## tetragonal TaPd (space group P4/nmm)
r²SCAN+SOC results
DOS within ~0.4 eV of EF: 0.563 states/eV per atom

## MgPd3O6 (space group Cmmm)
HSE06 results
computed largest gap near EF: 1.320 eV
computed E_gap (HOMO-LUMO): 1.320 eV

## cubic Nb3Cr (space group Fm-3m), neutral Va_Cr defect, 32 atoms/cell
TM results
DOS within ~0.4 eV of EF: 1.239 states/eV per atom

## Ba2AuSb, (110) film, about 12 Å thick (on the ordered crystal's own axes), with Bi for the outermost Sb
sX-LDA results
computed smallest valence-to-conduction band gap at the same k-point: 0.660 eV

## cubic niobium stannide, Zr_Nb defect, substitution level 1/24
SevenNet-0 (machine-learned potential) results
substitution energy: -0.12 eV

## monoclinic Cd2HgTe3 (space group Cm), neutral Va_Te defect (site 1 of 6), 36-atom cell, chemical potentials of the pure elements
LDA results
defect formation enthalpy ΔHf: 2.55 eV

## Mg2NiCu (space group Fm-3m)
LDA results
ΔEf: -0.08 eV/atom

## monoclinic Pt3Au (space group C2/m), Cd_Au defect, substitution level 1/9
SG4 results
DOS within ~0.4 eV of EF: 1.133 states/eV per atom

## monoclinic Ga2AlN3 (space group Pm), Hg_Al defect (site 2 of 2), substitution level 1/8
r2SCAN results
unit-cell parameter a: 5.490 Å
cell parameter along the b axis: 3.176 Å
c lattice constant: 7.760 Å
⟨dNN⟩ (dopant site, 4-fold coordination): 2.213 Å
per-atom volume change ΔV/V0: 2.036 %

## monoclinic KNaTl2O2 (space group Cm), Zn_Tl defect (site 1 of 2), substitution level 1/12
WC results
remark: doubtful: it includes the strain energy of another functional's geometry
substitution energy: 0.30 eV

## Na2PdCl6 (space group R-3), sheet, 3 layers
SevenNet-0+D3(BJ) (machine-learned potential) results
cleaving energy: 0.29 J/m^2

## Ga3BNP3 (space group Cm)
B3LYP results
computed band gap: 1.80 eV